amorphous oxide with a metal composition of In:Ga:Zn = 1:1:2, O atom (bonded to 2 In, 1 Ga and 1 Zn at 1.78 to 2.31 Å), sample 6, generated by quenching, no defect introduced | HSE06 on r²SCAN geometries (remark: such values missed their lab check; a learned potential made the glass) | ¹⁷O C_Q: -3.53 MHz
gaseous PdI2⁻, doublet, anion of: palladium diiodide | ωB97X-D3(BJ) | Hirshfeld atomic charge of Pd: 0.33 e | per-atom I Hirshfeld charge: -0.67 e | Hirshfeld atomic spin population of palladium: 0.90 | Hirshfeld atomic spin population of each I: 0.05